Simulation summary

| Compound | Space group | Method | Remark | ΔE$_{f}$ [eV per atom] |
|---|---|---|---|---|
| orthorhombic intermetallic ScCuAlSn | Pmmm, no. 47 | revTPSS | doubtful: it includes the strain energy of another functional's geometry | -0.41 |
| rhombohedral intermetallic Co$_{2}$Ag$_{3}$ | R$\bar{3}$m, no. 166 | SevenNet-l3i5 (machine-learned potential) | - | 0.37 |
| Sn2Pb3Se2Te3 | R-3m | PBEsol | - | -0.40 |
| tetragonal intermetallic Rh$_{5}$Pt$_{4}$ | I4/mmm, no. 139 | N12 | doubtful: it includes the strain energy of another functional's geometry | -0.01 |
| trigonal Ge$_{3}$Si$_{4}$C$_{5}$ | P3m1, no. 156 | OFR2 | doubtful: it includes the strain energy of another functional's geometry | 0.61 |
| LaTa2Ge2 | I4/mmm | r2SCAN | - | -0.60 |
| tetragonal CaCu$_{4}$As$_{2}$ (calcium copper arsenide) | P4$_{2}$/mnm, no. 136 | r2SCAN | - | -0.43 |
| tetragonal CaPbSn$_{2}$O$_{6}$ (calcium lead tin oxide) | P4/mmm, no. 123 | r2SCAN | - | -1.97 |
| trigonal Mo$_{3}$NbSe$_{6}$Te$_{2}$ | P3m1, no. 156 | HSE06+D3(BJ) | doubtful: it includes the strain energy of another functional's geometry | -0.65 |
| monoclinic intermetallic TaTiNb$_{16}$ | C2/m, no. 12 | MACE-MPA-0 (machine-learned potential) | - | 0.00 |
| monoclinic H$_{4}$CoO$_{2}$F$_{2}$ | C2/m, no. 12 | r2SCAN+rVV10 | - | -1.49 |
| rhombohedral MgBe$_{2}$Zn$_{2}$S$_{5}$ (magnesium beryllium zinc sulfide) | R3m, no. 160 | GAM | - | -0.62 |
| tetragonal HfZrCoSi$_{2}$ (hafnium zirconium cobalt silicide) | I$\bar{4}$m2, no. 119 | PBEsol | - | -0.53 |
| monoclinic LaO$_{2}$ (lanthanum oxide) | C2/m, no. 12 | HSE06 | doubtful: it includes the strain energy of another functional's geometry | -3.06 |
| tetragonal intermetallic Ti$_{6}$CoZn | I4/mmm, no. 139 | PBEsol | - | -0.13 |
| tetragonal intermetallic Ta$_{4}$Re | I4/m, no. 87 | PET-OMat-S (machine-learned potential) | - | -0.20 |